{"compound": "V2GaC", "space_group": "P63/mmc", "system": "Pb substituting for Ga, 1 in 8", "method": "DFT (LDA)", "remark": "doubtful: it includes the strain energy of another functional's geometry", "substitution energy [eV]": 1.64}
{"compound": "Y₄C₅", "space_group": "Pbam", "system": "La_Y center (5-fold site), on 1 of 16 sublattice sites", "method": "DFT-PBEsol", "substitution energy [eV]": 0.60}
{"compound": "KAuBr₆", "space_group": "P1̄", "system": "Ba_K center, on 1 of 4 sublattice sites", "method": "DFT-PBEsol", "substitution energy [eV]": -2.35}
{"compound": "HfZr₂SnS₈", "space_group": "P3m1", "system": "Br_S center (site 1 of 8), on 1 of 24 sublattice sites", "method": "rVV10", "remark": "doubtful", "substitution energy [eV]": -0.05}
{"compound": "TiVW₄N₆", "space_group": "Pm", "system": "O_N center (site 4 of 6), on 1 of 12 sublattice sites", "method": "DFT-HSE06", "substitution energy [eV]": 0.23}
{"compound": "BaMg2Au2", "space_group": "I4/mmm", "system": "Ag substituting for Au, 1 in 10", "method": "DFT-r2SCAN", "substitution energy [eV]": 1.10}
{"compound": "ZrNb2N3", "space_group": "P-6m2", "system": "C substituting for N (site 1 of 3), 1 in 24", "method": "OFR2", "remark": "doubtful: it includes the strain energy of another functional's geometry", "substitution energy [eV]": 1.64}
{"compound": "mercury tetraborate", "space_group": "Pmn2₁", "system": "Al_Hg center, on 1 of 4 sublattice sites", "method": "r²SCAN+D4", "substitution energy [eV]": -3.31}